Q: What does r²SCAN-D4//ωB97X-D3(BJ) give for the gas-phase dissociative ionization e⁻ + LaPhCl2 → LaCl2⁺ + Ph + 2 e⁻ (remark: not checked against measurements)?
A: The Eth (thermochemical, 0 K) is 9.07 eV.